Computed values

We ran HSE06 on niobium atom replacing selenium in a free-standing 2H-MoSe2 monolayer (remark: a charge is only barely stable) and found that its favoured charge state q for E_F in the middle of the gap is 0.00 e, its q_max (stable charge states) is 1 e and its q_min (stable charge states) is -1 e.
We ran rev-vdW-DF2 on N adatom defect on a suspended 1T-ZrS2 monolayer (remark: a further charge may be stable) and found that its favoured charge state q for E_F in the middle of the gap is 0.00 e.
When P_Se in freestanding 1L WSe2 (2H phase, biaxial strain ε = −2%) is calculated with r2SCAN+rVV10, the favoured charge state q for E_F in the middle of the gap is -1 e.
When the point defect Ti_i in alpha-BeO (μ_i = μ_i(pure element) for every species) is calculated with HSE06 (remark: a lower state may be missing; the guest may have taken a host atom's site; a hybrid suits this metal reservoir poorly; not checked against measurements), the favored charge state for the Fermi level at the gap center is 2 e, the defect formation energy of the +3 charge state for E_F at the valence band edge is -5.13 eV, the defect formation energy of the +2 charge state for E_F at the valence band edge is -1.52 eV and the defect formation energy of the 0 charge state for E_F at the valence band edge is 10.21 eV.
When CH on Se's site in free-standing monolayer PdSe2 (pentagonal) is calculated with HSE06 (remark: a charge is only barely stable), the favoured charge state q for E_F in the middle of the gap is -1 e, the q_max (stable charge states) is 1 e and the q_min (stable charge states) is -1 e.
We ran r2SCAN+rVV10 on Hf on N's site in free-standing monolayer h-BN and found that its favoured charge state q for E_F in the middle of the gap is 0.00 e.
When Sb_Se in free-standing monolayer GaSe is calculated with dielectric-dependent range-separated hybrid r2SCAN, the favoured charge state q for E_F in the middle of the gap is -1 e, the q_max (stable charge states) is 1 e and the q_min (stable charge states) is -1 e.
When Pd adatom on free-standing monolayer GaS is calculated with r2SCAN+rVV10, the favoured charge state q for E_F in the middle of the gap is 0.00 e.
When Si on Ge's site in free-standing monolayer GeS (puckered) is calculated with dielectric-dependent range-separated hybrid r2SCAN (remark: a charge is only barely stable), the favoured charge state q for E_F in the middle of the gap is 0.00 e, the q_max (stable charge states) is 1 e and the q_min (stable charge states) is -2 e.
We ran HSE06 on the point defect Fe_Hf in ordered Hf0.5Zr0.5O2 (P-1, no. 2) (atomically ordered alloy, each species in equilibrium with its pure elemental phase) (remark: a hybrid suits this metal reservoir poorly; not checked against measurements) and found that its favored charge state for the Fermi level at the gap center is -1 e, its defect formation energy of the +2 charge state for E_F at the valence band edge is 6.82 eV, its defect formation energy of the -1 charge state for E_F at the valence band edge is 9.35 eV and its defect formation energy of the -2 charge state for E_F at the valence band edge is 12.79 eV.
We ran HSE06 on C on Te's site beside a vacancy of Te across the layer in free-standing monolayer 2H-MoTe2 and found that its favoured charge state q for E_F in the middle of the gap is 0.00 e, its q_max (stable charge states) is 0.00 e and its q_min (stable charge states) is -1 e.
When a single Cl adatom on a free-standing 2H-MoS2 monolayer biaxially strained by −2% (compressive) is calculated with HSE06, the favoured charge state q for E_F in the middle of the gap is 0.00 e, the q_max (stable charge states) is 1 e and the q_min (stable charge states) is -1 e.
We ran r2SCAN+rVV10 on S-substitutional Ti in freestanding ML 1T-HfS2 (remark: a further charge may be stable) and found that its favoured charge state q for E_F in the middle of the gap is 1 e.
When an adatom of Pd on free-standing monolayer 1T-HfSe2 is calculated with rev-vdW-DF2, the favoured charge state q for E_F in the middle of the gap is 0.00 e.
When one Cl adatom on the S-terminated face of free-standing Janus MoSSe monolayer (2H phase) is calculated with dielectric-dependent range-separated hybrid r2SCAN, the favoured charge state q for E_F in the middle of the gap is 0.00 e, the q_max (stable charge states) is 1 e and the q_min (stable charge states) is -1 e.
When the point defect B_Se in GeAsSe (Pnna, no. 52) (μ_i = μ_i(pure element) for every species) is calculated with rev-vdW-DF2 with HSE06 band edges (remark: not checked against measurements), the favored charge state for the Fermi level at the gap center is 1 e.